DFT results

At the RPBE level, C diffusion along the coincidence interface of Ru(0001) with N-terminated WC-type TaN(0001) (near-coincidence 16:13 cell, rotated through 13.9°, TaN layer under 2.2% and 2.2% in-plane strain) (remark: the same calculation in r2SCAN missed its lab check; an idealized interface) shows a relative energy of substitutional C, referenced to the most stable C state there of 0.34 eV and an energy of interstitial C above the most favourable C configuration there of 0.00 eV.

At the DFT (r2SCAN) level, C diffusion along the Σ5 (001) twist GB in fcc Ir (remark: this method missed its lab check) shows a relative energy of substitutional C, referenced to the most stable C state there of 0.56 eV and an energy of interstitial C above the most favourable C configuration there of 0.00 eV.